Computed values

With HSE06@PBE, we obtain for BGaN2 (No. 156) (+0.8% isotropic strain within the (0001) plane) a calculated smallest direct gap of 4.475 eV.
With HSE06, we obtain for CuC5N3H4S (No. 4) a calculated smallest direct gap of 2.532 eV.
Calculations on BaCaO6Ti2 (No. 123) with HSE06 yield a calculated smallest direct gap of 3.308 eV.
Calculations on a 2D sheet of BiCl4Li (in-plane εxx = εyy = -1.5%) with HSE06@PBE yield a calculated smallest direct gap of 4.163 eV.